Computed values

When ordered TiPtS1.5Se2.5 [Pm, monoclinic] is calculated with optB86b-vdW, the computed E_g is 0.0 eV.

We ran PET-OMat-S (machine-learned potential) on ordered Ba0.5Sr0.25Ca0.25S [Cmmm, orthorhombic] and found that its average volume per atom is 30 A^3/atom.

When S2TeZn3 [R3m, rhombohedral] is calculated with PET-OMAD-S (machine-learned potential), the isotropic shear modulus μ (Hill approximation) is 26.98 GPa, the isotropic Young's modulus in the Voigt–Reuss–Hill (VRH) scheme is 70.77 GPa, the C11 is 100.9 GPa, the C12 is 45.72 GPa, the C13 is 37.74 GPa and the C33 is 120.2 GPa.

We ran OFR2 on Ag3Pt [Pm-3m, cubic] and found that its formation energy from the elements is 0.0 eV atom⁻¹.

When Br2OSn2 [C2/m, monoclinic] is calculated with r²SCAN (remark: doubtful: it includes the strain energy of another functional's geometry), the formation energy from the elements is -1.1 eV atom⁻¹.

We ran HSE06 on Cl4PbSn [P-1, triclinic] and found that its computed E_g is 3.8 eV.

When GeSi2 [Imma, orthorhombic] is calculated with PBEsol, the average volume per atom is 21 A^3/atom.

When ordered ZnS0.4Se0.2Te0.4 [Cm, monoclinic] (+2% (001) biaxial strain, out-of-plane dimension fixed) is calculated with HSE06, the computed E_g is 1.8 eV.

When Al2BaH2 [P-3m1, trigonal] (lattice parameters set to BaGa2H2 values) is calculated with PBEsol (remark: doubtful), the ρ(300 K) is 22 μΩ·cm.

When Mg3Se5TeZn3 [P3m1, trigonal] is calculated with LAK, the computed E_g is 1.6 eV.

We ran r²SCAN+SOC on AgCa10Cu [I4/mmm, tetragonal] and found that its density of states within about 0.4 eV of the Fermi energy is 0.973 states/eV per atom.

We ran SevenNet-0 (machine-learned potential) on ordered Mg0.5Cd0.25Zn0.25O [P-42m, tetragonal] (remark: without LO-TO splitting) and found that its highest optical phonon frequency at Γ is 500 1/cm.

When AgAu2InPd [P3m1, trigonal] (lattice parameters set to CoAu2AgIn values) is calculated with PBEsol (remark: without LO-TO splitting), the highest optical phonon frequency at Γ is 199 1/cm.

When Pt6SbZn [Fm-3m, cubic] is calculated with r²SCAN, the average volume per atom is 16 A^3/atom.

We ran EV93 on CuBC4N4 [P-43m] (-4.5% uniaxial strain along [001], other dimensions held) and found that its mean high-frequency relative permittivity is 3.280, its static refractive index n(0) averaged over directions is 1.811 and its double refraction (n_e − n_o) is -0.037.

When YGaAl2 [P4/mmm] is calculated with PBEsol, the C33 is 135.6 GPa, the C44 is 56.60 GPa, the direction-averaged Drude plasma frequency is 6.189 eV, the basal-plane Drude plasma energy ħω_p is 6.140 eV, the free-carrier plasma energy in the c direction is 6.287 eV and the orientationally averaged ρλ figure of merit is 11.76 10⁻¹⁶ Ω m².